Calculated properties

Task: estimate the HSE06-D3(BJ)//r2SCAN+rVV10 result for the reaction O-SiH2I* + OH → O-SiH2(OH)* + I (ligand's substitution by a radical; following O-H* + SiH2I2 → O-SiH2I* + HI; the grafted Si is bonded to one O of the surface) on α-cristobalite SiO2(101) with 4.9 single silanols per nm² (1.63 nm² cell) (remark: not checked against measurements; no saddle was found).
Answer: overall activation energy, largest rise from any state to a later one, with desorption included 0.26 eV

Q: What does r2SCAN+rVV10//rev-vdW-DF2 give for CH$_{3}$CH(CH)OH(ads) → CH$_{3}$C(CH)OH(ads) + H(ads) on the Rh(111) surface (remark: not checked against measurements; the slab's lower magnetic state isn't used)?
A: The reaction energy for separately adsorbed reactants and products is -0.43 eV.

Task: estimate the r2SCAN on r2SCAN+rVV10 geometries result for a freestanding ZrO$_{2}$ membrane with (011) faces and 8 cation layers, derived from the polar oIII polymorph (Pca2_1) (polar c axis, +3% in-plane biaxial strain, 1 OH⁻ on the P+ face and 1 H⁺ on the P− face per 40 Å²) (remark: not checked against measurements).
Answer: E$_{rel}$ of the parent bulk at equal strain (ref. unstrained bulk m-phase, P21/c) 99.3 meV per cation

Task: estimate the HSE06 on r2SCAN geometries result for an O atom (bonded to 1 In, 1 Ga and 1 Zn; 2.87 Å from the defect) at an O vacancy holding one H (charge -1; as H on metal; the missing O was bonded to 2 In and 1 Ga; nearest metals In at 1.9 Å, Ga at 1.9 Å, In at 2.1 Å, Zn at 3.9 Å and Zn at 3.9 Å) in amorphous InGaZnO$_{4}$ with a low mass density of 5.53 g cm⁻³ (remark: such values missed their lab check; a learned potential made the glass; metals trap two of the electrons, and in HSE06 such forms are almost never as stable as charge +1).
Answer: ¹⁷O QCC (C_Q) 5.49 MHz

Q: What does scalar-relativistic MP2 give for an isolated neutral Zr–Hg atom pair (ΔE = E$_{pair}$ − ΣE_atom, lowest electronic state identified) (remark: not checked against measurements)?
A: The pair potential V(r) at r = 2.6 Å is 0.157 eV and the pair potential V(r) at r = 2.8 Å is -0.073 eV.

Task: estimate the HSE06 hybrid DFT result for a substitutional platinum impurity at the yttrium site in cubic yttrium oxide (space group Ia$\bar{3}$) (24d site, 6-fold O coordination, mean distance 2.28 Å) (remark: a charge may not be stable; the carriers may be the host's own).
Answer: highest stable charge state 3 e

Task: estimate the ωB97M-V//ωB97X-D3(BJ) result for the gas-phase dissociative electron attachment e⁻ + GeCl2(NMe2)2 → GeCl(NMe2)2⁻ + Cl (remark: not checked against measurements).
Answer: minimum energy thermochemically required for the reaction at 0 K 1.59 eV

Task: estimate the r2SCAN+rVV10 result for a vacuum-separated Hf$_{0.5}$Zr$_{0.5}$O$_{2}$ (100) slab containing 6 cation planes and constructed from the nonpolar orthorhombic structure (space group Pbcn) (indexing basis (a, b, c) = (4.9, 5.7, 5.2) Å, interleaved Hf and Zr planes, ε$_{∥}$ = -1.5% (biaxial), both faces bare) (remark: not checked against measurements; it may have no barrier to the lower form; only metastable; the k-mesh can miss a band edge).
Answer: depth of the valence band maximum below the higher of the two surface vacuum levels 7.71 eV, surface ionization potential on the side where the vacuum level lies lower 7.27 eV, χ (face with higher E$_{vac}$) 3.63 eV, E$_{vac}$ − E$_{CBM}$ on the side where the vacuum level is lower 3.19 eV and calculated energy gap (counting any surface states) 4.08 eV

Task: estimate the r2SCAN-D4//PBE0-D3(BJ) result for the gas-phase reaction Sn(iPr)(NMe2)3 → SnH(iPr)(NMe2)2 + MeN=CH2 (remark: not checked against measurements).
Answer: molar enthalpy of reaction, Δ_rH_m, at 298 K 103.0 kJ/mol

Task: estimate the HSE06 on r2SCAN+rVV10 geometries result for a vacuum-separated HfO$_{2}$ (111) slab containing 3 cation planes and constructed from the nonpolar orthorhombic structure (space group Pbcn) (Miller indices referred to a 4.9 × 5.7 × 5.2 Å cell, clean surface) (remark: not checked against measurements).
Answer: ΔE$_{bulk}$ of the parent phase relative to the m-phase (P21/c) 65.5 meV per cation

Q: What does r2SCAN+rVV10 give for the reaction O-H* + Ru(C6H6)(chd) → O-Ru(C6H6)(chd·H)* (Ru(C6H6)(chd) = (benzene)(1,3-cyclohexadiene)ruthenium) on a-WO$_{3}$ surface (4.1 OH nm⁻²) representing the native oxide of tungsten (lateral cell area: 1.46 nm²) (remark: this method missed its lab check on barriers; a lower path may exist; one patch of a glass that a learned potential made; the saddle may be that of another motion)?
A: The energy barrier with respect to the adsorbed state is 0.33 eV and the apparent activation energy relative to the separated reactants is -0.66 eV.

Task: estimate the transition-state theory on rev-vdW-DF2//r2SCAN+rVV10 result for tricarbonyl(1,3-cyclohexadiene)ruthenium adsorbed on a full inhibitor layer of acetylacetone (enol) (bound by Hacac + NH2* → C5H7O2* + NH3; 3.4 per nm²), less one molecule per cell, on a-Si$_{3}$N$_{4}$ slab terminated by NH$_{2}$ (4.3 nm⁻²) and NH (4.3 nm⁻²) (supercell area 1.16 nm², p$_{gas}$ = 10 Pa) (remark: not checked against measurements; one patch of a glass that a learned potential made; the slab has a lower form; with estimated vibrations).
Answer: log10 θ$_{eq}$ of the intact molecule at 250 °C, neglecting reactions -8.5